Simulation summary

| Formula | Case | Method | Remark | Result |
|---|---|---|---|---|
| (101) face of α-cristobalite (SiO₂) bearing 4.9 single silanols (≡Si–OH) per square nanometre | reaction O-Ta(NMe2)2(OH)2* + H2O → O-Ta(NMe2)(OH)3* + HNMe2 (co-reactant's ligand exchange; following O-H* + Ta(NMe2)5 → O-Ta(NMe2)4* + HNMe2 and then O-Ta(NMe2)4* + H2O → O-Ta(NMe2)3(OH)* + HNMe2 and then O-Ta(NMe2)3(OH)* + H2O → O-Ta(NMe2)2(OH)2* + HNMe2; the grafted Ta is bonded to one O and one OH of the surface), 1.63 nm² cell | transition-state theory on HSE06-D3(BJ)//r2SCAN+rVV10 with a ωB97M-V cluster correction | r2SCAN+rVV10 missed its lab check on barriers; the products lie above the transition state | log10 k for the surface reaction of the adsorbed reactant (k in s⁻¹, 400 °C) 9.7 |
| H-covered Ge(111) with one adatom bound to each topmost Ge | etch step (*Ge)GeHCl2 → *GeCl + GeHCl(g) (GeHCl leaving), 1.25 nm² cell | transition-state theory on r2SCAN+rVV10 | this method missed its lab check on barriers; a lower path may exist; the products lie above the transition state; the saddle may be that of another motion | log (base 10) of the elementary rate constant for barrier crossing, in 1/s, at a temperature of 25 °C -9.6; log (base 10) of the elementary rate constant for barrier crossing, in 1/s, at a temperature of 250 °C 0.5; log (base 10) of the elementary rate constant for barrier crossing, in 1/s, at a temperature of 600 °C 5.9 |
| β-Si₃N₄(0001) with respective NH₂ and NH surface densities of 6.0 and 6.0 nm⁻² | reaction N-H* + SiH3(NsBu2) → N-SiH3* + HNsBu2 (first ligand exchange; NsBu2 = di-sec-butylamido), 1.50 nm² cell | transition-state theory on HSE06-D3(BJ)//r2SCAN+rVV10 | r2SCAN+rVV10 missed its lab check on barriers | log10 k for the surface reaction of the adsorbed reactant (k in s⁻¹, 100 °C) -4.7; log10 k for the surface reaction of the adsorbed reactant (k in s⁻¹, 200 °C) -1.1; log10 k for the surface reaction of the adsorbed reactant (k in s⁻¹, 300 °C) 1.2; log10 k for the surface reaction of the adsorbed reactant (k in s⁻¹, 400 °C) 2.9 |
| bare Si(100), with buckled dimers (p(2×2)) | reaction SiCl3* → SiCl2* + Cl* (further dissociation; following Si2Cl6 → SiCl3* + SiCl3*; the grafted Si is bonded to one Si of the surface; SiCl3 = trichlorosilyl), 1.18 nm² cell | transition-state theory on rev-vdW-DF2//r2SCAN+rVV10 | not checked against measurements; the path was followed in a higher electronic state | log10 of k in 1/s for the activated step at a temperature of 100 °C 3.8; log10 of k in 1/s for the activated step at a temperature of 200 °C 5.8; log10 of k in 1/s for the activated step at a temperature of 300 °C 7.1; log10 of k in 1/s for the activated step at a temperature of 400 °C 8.1 |